Calculated properties

Br3CsCu in I4/mmm, #139; PBEsol+DMFT; highest long-lived on-site d-electron moment in the paramagnetic (PM) phase: 0.000 μ_B; largest instantaneous d-shell magnetic moment: 0.467 μ_B
Ge2Ir5Ni2Si2 in P3m1, #156; PET-OMat-S (machine-learned potential); elastic stiffness coefficient c11: 253.4 GPa; elastic stiffness coefficient c12: 257.7 GPa; elastic stiffness coefficient c13: 158.8 GPa; elastic stiffness coefficient c33: 256.4 GPa; elastic stiffness coefficient c44: -196.9 GPa